Computed values

Al(hfac)(CH3) adsorbed on Rh(211), hfac: hexafluoroacetylacetonate by rev-vdW-DF2 => r_max(C–F), adsorbate-internal bonds 1.37 angstrom